{"formula": "PaIr2Si2", "sg": "I4/mmm", "case": "interstitial H", "xc": "r²SCAN", "binding energy of one added H atom [eV]": -0.65, "volume that one added H atom takes up [Å³]": 1.9, "change of the cell's net moment with one H atom added [μB]": 0.00}